We ran a hydrogen-like model (on r2SCAN+rVV10's band mass) on interstitial nitrogen in monoclinic Cu2SiTe3 (Cc, monoclinic) (remark: a hydrogen-like estimate) and found that its acceptor ionization energy ΔE_A from the valence band edge is 0.03 eV.